First-principles data

According to OFR2, Mg2ZnTe3 [Immm] has an average DOS within approximately ±0.2 eV of the Fermi level of 0.229 states/eV per atom. According to hybrid DFT (HSE06), rhombohedral Nb3MoC4 [R-3m] has a formation energy from the elements of -0.47 eV per atom. According to hybrid DFT (HSE06), trigonal Nb3Cr2Mo4 [P-3m1] has a formation energy from the elements of 0.28 eV per atom. At the hybrid DFT (HSE06) level, hexagonal Mo3Rh2Ni [P-6m2] shows an average DOS within approximately ±0.2 eV of the Fermi level of 0.724 states/eV per atom.